First-principles data

Crystal	Space group	Case	Theory	Energy in LDA above the mixture of its competing phases [meV per atom]
orthorhombic Ge1 Mg1 Zr1	Pnma	compare: mixture	LDA against the same mixture	60
rhombohedral C2 Co1 Na1 O6	R-3	compare: mixture	LDA against the same mixture	-57
NdTbO3	P3m1	compare: mixture	LDA against the same mixture	11
SrZn4Al	Cmmm	compare: mixture	LDA against the same mixture	22